We ran DFT (PBE) on La2YLuO6 (#156) (6 GPa) and found that its lattice constant a is 3.762 Å, its lattice constant c is 11.62 Å, its density is 7.439 g/cm³, its mean distance to the nearest neighbour is 2.310 Å, its longest distance from Lu to its first shell of neighbours is 2.222 Å and its change in volume is -4.352 %.
We ran MACE-MPA-0 (machine-learned potential) on Pb2SnSe3 (#139) (1 GPa) and found that its volume is 28.8 Å³ per atom.
We ran DFT-LDA on ordered SnS0.25Se0.25Te0.5 (#6) (remark: doubtful: it includes the strain energy of another functional's geometry) and found that its formation energy is -0.32 eV per atom.
When a sheet of Ga6Te3Se2S (+3% uniaxial strain along a shortest lattice vector) is calculated with r2SCAN meta-GGA (remark: doubtful), the ionization energy is 5.75 eV.
When a sheet of SnScSbTe4 is calculated with r2SCAN meta-GGA, the theoretical band gap is 0.58 eV.
We ran DFT (PBE) on Lu3Ni2Si3 (#63) and found that its formation energy is -0.85 eV per atom.
We ran PBE+D3(BJ) on TaReS2Te2 (#156) ((0001) in-plane biaxial strain of +0.75%) and found that its strain normal to the (0001) plane is -0.301 %.
When SnSi5C6 (#156) (+4.5% [0001] uniaxial strain) is calculated with GFN1-xTB (tight binding), the energy relative to the unstrained cell is 27.56 meV/atom and the uniaxial stress, positive in tension is 16.55 GPa.
When NaNbO3 (sodium niobate) (#99) is calculated with SevenNet-0 (machine-learned potential), the energy relative to the Pm-3m structure is -13.06 meV/atom.
When NaAuRe2O8 (I-4) (at 4.5 GPa) is calculated with DFT (PBEsol), the volume is 12.6 Å³ per atom.
When SrIr2 (#227) is calculated with DFT (PBEsol), the density of states within about 0.2 eV of the Fermi level is 1.032 states/eV per atom.
When Cd2Zn2S3Se (P3m1) is calculated with Stillinger-Weber (force field) (remark: without LO-TO splitting), the highest zone-center phonon is 430 cm⁻¹.